{"formula": "formation of W(NH₂O)(OH)Cl₂ from WO₂Cl₂ and NH₃ via gas-phase addition", "xc": "PBE0-D3(BJ)//ωB97X-D3(BJ)", "remark": "not checked against measurements; DFT didn't confirm the whole path; part of the path wasn't followed, so the barrier may be higher; strong spin-orbit coupling is left out", "ΔH_TS (298 K, singlet, step 2 of 2, vs. separated reactants) [kJ/mol]": 375.3}
{"formula": "exchange reaction RuCl₂(CO)₃(g) + AlH₃(g) → RuHCl(CO)₃(g) + AlH₂Cl(g)", "xc": "ωB97M-V//ωB97X-D3(BJ)", "remark": "not checked against measurements", "ΔH_TS (298 K, singlet, step 2 of 2, vs. separated reactants) [kJ/mol]": -245.1}
{"formula": "gas-phase reaction WCl5 + Si(NH2)4 → W(NHSi(NH2)3)Cl4 + HCl", "case": "second reactant: a molecular model of an amino group; surface modeled: silicon nitride", "xc": "PW6B95-D3(BJ)//ωB97X-D3(BJ) (ωB97X-V for some structures)", "remark": "not checked against measurements; another of the model's groups binds in the highest saddle, which may lie too low; a far lower saddle may exist; strong spin-orbit coupling is left out", "transition-state enthalpy at 298 K (relative to the separated reactants, doublet path, step 2 of 2) [kJ/mol]": -45.2}
{"formula": "the gas-phase ligand exchange MoH2Cp2 + AlH3 → MoH3Cp + AlH2Cp", "xc": "PW6B95-D3(BJ)//ωB97X-D3(BJ)", "remark": "not checked against measurements", "ΔH_TS (298 K, singlet, step 1 of 2, vs. separated reactants) [kJ/mol]": 73.7}
{"formula": "gas-phase reaction of Ru(CH₂CHCHCH₂)(CO)₂ with SiH₂Cl₂ giving the oxidative-addition product RuH(CH₂CHCHCH₂)(SiHCl₂)(CO)₂", "xc": "r²SCAN-D4//ωB97X-D3(BJ)", "remark": "the same calculation in ωB97M-V missed its lab check on activation energies; a far lower saddle may exist", "ΔH_TS (298 K, singlet, step 2 of 2, vs. separated reactants) [kJ/mol]": 23.7}
{"formula": "exchange reaction Rh(CH₂CHCH₂)₃(g) + AlCl₃(g) → Rh(CH₂CHCH₂)₂Cl(g) + Al(CH₂CHCH₂)Cl₂(g)", "xc": "ωB97M-V//ωB97X-D3(BJ)", "remark": "not checked against measurements", "ΔH_TS (298 K, singlet, step 1 of 2, vs. separated reactants) [kJ/mol]": -55.1}
{"formula": "the gas-phase ligand exchange Ru(EtCp)(dmpd) + AlH3 → RuH(EtCp) + AlH2(dmpd)", "case": "dmpd: 2,4-dimethylpentadienyl", "xc": "ωB97M-V//ωB97X-D3(BJ)", "remark": "not checked against measurements; one step's saddle wasn't found in DFT", "ΔH_TS (298 K, singlet, step 1 of 2, vs. separated reactants) [kJ/mol]": 14.3}
{"formula": "gas-phase ligand exchange SiHCl3 + Al(N(CH3)2)3 → SiCl3N(CH3)2 + AlH(N(CH3)2)2", "xc": "r²SCAN-D4//ωB97X-D3(BJ)", "remark": "not checked against measurements; part of the path wasn't followed, so the barrier may be higher; a far lower saddle may exist", "enthalpy barrier at 298 K for the singlet channel relative to the free reactants [kJ/mol]": 10.9}
{"formula": "gas-phase reaction Al(CH3CH(CH3)O)(CH3)2 + Si(OH)3(Si(OH)3) → Al(Si(OH)3)(CH3)2 + Si(OH)3(OCH(CH3)2)", "case": "second reactant: a molecular model of an oxygen vacancy, which is an Si-Si bond; surface modeled: silica", "xc": "PBE0-D3(BJ)//ωB97X-D3(BJ)", "remark": "not checked against measurements; another of the model's groups binds in the highest saddle, which may lie too low", "ΔH_TS (298 K, singlet, step 1 of 2, vs. separated reactants) [kJ/mol]": -32.4}
{"formula": "gas-phase oxygen atom transfer (OAT) reaction of RhCl(CO)₂ with N₂O forming RhOCl(CO)₂ and N₂", "xc": "ωB97M-V//ωB97X-D3(BJ)", "remark": "this method missed its lab check on activation energies; part of the path wasn't followed, so the barrier may be higher", "transition-state enthalpy at 298 K (relative to the separated reactants, triplet path) [kJ/mol]": 161.8}
{"formula": "exchange reaction MoOF₄(g) + Al(CH₃)₃(g) → MoO(CH₃)F₃(g) + Al(CH₃)₂F(g)", "xc": "PBE0-D3(BJ)//ωB97X-D3(BJ)", "remark": "not checked against measurements", "ΔH_TS (298 K, singlet, step 2 of 2, vs. separated reactants) [kJ/mol]": -55.1}
{"formula": "gas-phase reaction of Pt(CH₃)₂(CO) with H₂ giving the oxidative-addition product PtH₂(CH₃)₂(CO)", "xc": "ωB97M-V//ωB97X-D3(BJ)", "remark": "this method missed its lab check on activation energies; strong spin-orbit coupling is left out", "enthalpy change from the isolated reactants to the transition state of step 2 of 2 on the S = 1 surface at 298 K [kJ/mol]": 194.3}
{"formula": "gas-phase ligand exchange Ru(Me-amd)2(CO)2 + Si2H6 → RuH(Me-amd)(CO)2 + CH3NC(CH3)N(CH3)SiH2SiH3", "case": "Me-amd: N,N'-dimethylacetamidinate", "xc": "PBE0-D3(BJ)//ωB97X-D3(BJ)", "remark": "not checked against measurements", "ΔH_TS (298 K, singlet, step 1 of 2, vs. separated reactants) [kJ/mol]": 57.2}
{"formula": "formation of Mo(HCOO)(OH)Br₂ from MoO₂Br₂ and HCHO via gas-phase addition", "xc": "ωB97M-V//ωB97X-D3(BJ)", "remark": "not checked against measurements", "ΔH_TS (298 K, singlet, step 1 of 2, vs. separated reactants) [kJ/mol]": 74.3}
{"formula": "gas-phase ligand exchange Rh(C2H4)2Cp + AlH3 → RhH(C2H4)2 + AlH2Cp", "xc": "r²SCAN-D4//ωB97X-D3(BJ)", "remark": "not checked against measurements", "ΔH_TS (298 K, singlet, step 1 of 2, vs. separated reactants) [kJ/mol]": 5.4}
{"formula": "the gas-phase ligand exchange InCl3 + Al(C2H5)3 → In(C2H5)Cl2 + Al(C2H5)2Cl", "xc": "ωB97M-V//ωB97X-D3(BJ)", "remark": "not checked against measurements; the saddle lies below the separated products; part of the path wasn't followed, so the barrier may be higher", "enthalpy barrier at 298 K for the singlet channel relative to the free reactants [kJ/mol]": -122.5}
{"formula": "the gas-phase ligand exchange Ir(acac)(CO)2 + AlI3 → IrI(CO)2 + Al(acac)I2", "case": "acac: acetylacetonate", "xc": "PBE0-D3(BJ)//ωB97X-D3(BJ)", "remark": "not checked against measurements; one step's saddle wasn't found in DFT", "ΔH_TS (298 K, singlet, step 1 of 2, vs. separated reactants) [kJ/mol]": -84.8}
{"formula": "exchange reaction IrF₆(g) + Al(C₂H₅)₃(g) → Ir(C₂H₅)F₅(g) + Al(C₂H₅)₂F(g)", "xc": "r²SCAN-D4//ωB97X-D3(BJ)", "remark": "not checked against measurements; strong spin-orbit coupling is left out", "transition-state enthalpy at 298 K (relative to the separated reactants, quartet path, step 2 of 2) [kJ/mol]": -203.6}
{"formula": "gas-phase reaction of IrCl₃ with H₂ giving the oxidative-addition product IrH₂Cl₃", "xc": "PBE0-D3(BJ)//ωB97X-D3(BJ)", "remark": "the same calculation in ωB97M-V missed its lab check on activation energies; a lower saddle may exist; strong spin-orbit coupling is left out", "enthalpy change from the isolated reactants to the transition state of step 2 of 2 on the S = 1 surface at 298 K [kJ/mol]": -27.1}
{"formula": "gas-phase silylation Ir(Me-amd)(CO)2 + SiH4 → Ir(SiH3)(CO)2 + HMe-amd", "case": "HMe-amd: N,N'-dimethylacetamidine, Me-amd: N,N'-dimethylacetamidinate", "xc": "PBE0-D3(BJ)//ωB97X-D3(BJ)", "remark": "not checked against measurements", "ΔH_TS (298 K, singlet, step 1 of 2, vs. separated reactants) [kJ/mol]": 30.8}
{"formula": "abstraction reaction MoO₂I₂ + H → MoO₂I + HI in the gas phase", "xc": "r²SCAN-D4//ωB97X-D3(BJ)", "remark": "the same calculation in ωB97M-V missed its lab check on activation energies; the saddle lies below the separated products; part of the path wasn't followed, so the barrier may be higher; a far lower saddle may exist", "transition-state enthalpy at 298 K (relative to the separated reactants, doublet path) [kJ/mol]": -62.6}
{"formula": "exchange reaction SiCl₄(g) + AlH(CH₃)₂(g) → SiHCl₃(g) + Al(CH₃)₂Cl(g)", "xc": "PBE0-D3(BJ)//ωB97X-D3(BJ)", "remark": "not checked against measurements", "ΔH_TS (298 K, singlet, step 2 of 2, vs. separated reactants) [kJ/mol]": -17.6}
{"formula": "exchange reaction WF₆(g) + BCl₃(g) → WClF₅(g) + BCl₂F(g)", "xc": "PW6B95-D3(BJ)//ωB97X-D3(BJ)", "remark": "not checked against measurements", "ΔH_TS (298 K, singlet, step 1 of 2, vs. separated reactants) [kJ/mol]": 77.3}
{"formula": "the gas-phase reaction HfCp2Cl2 + SiH(OSiH3)3 → HfHCp2Cl + SiCl(OSiH3)3", "case": "second reactant: a molecular model of a hydride; surface modeled: silica", "xc": "r²SCAN-D4//ωB97X-D3(BJ)", "remark": "not checked against measurements; part of the path wasn't followed, so the barrier may be higher", "enthalpy barrier at 298 K for the singlet channel relative to the free reactants [kJ/mol]": 85.2}